## CaZn3Al4 (P4/mmm)
r2SCAN results
electrons per atom (filled shells, Zn 3d): 9.9
band centre from the Fermi level (filled shells, Zn 3d): -7.86 eV
electrons per atom (filled shells, Al 3p): 2.6
band centre from the Fermi level (filled shells, Al 3p): -3.44 eV

## hexagonal TiAu3Al2 (P63/mmc, no. 194)
r2SCAN results
electrons per atom (filled shells, Ti 3d): 2.9
band centre from the Fermi level (filled shells, Ti 3d): -1.56 eV
electrons per atom (filled shells, Au 5d): 9.6
band centre from the Fermi level (filled shells, Au 5d): -5.69 eV
electrons per atom (filled shells, Al 3p): 2.5
band centre from the Fermi level (filled shells, Al 3p): -4.19 eV